Calculations on MgP2 (space group No. 14) with r²SCAN yield an average QTAIM charge of Mg of 1.61 e and an average QTAIM charge of P of -0.81 e.